Task: estimate the r²SCAN+rVV10 result for the (100) surface of TiPdNiAu (I-4m2) (7.7 Å film).
Answer: γ_surf 2.4 J/m²